{"compound": "InF3(01-12)", "system": "vacancy left by removing a top In atom (originally bonded to 6 F) and 3 F, 1.17 nm² cell", "method": "HSE06-D3(BJ)//r2SCAN+rVV10", "remark": "not checked against measurements", "change in energy once the other metal atoms can change sites [eV]": -0.37}
{"compound": "GaF3(01-12) at its sixfold site", "system": "vacancy left by removing a top Ga atom (originally bonded to 6 F) and 3 F, 2.01 nm² cell", "method": "RPBE//r2SCAN+rVV10", "remark": "not checked against measurements", "change in energy once the other metal atoms can change sites [eV]": -1.15}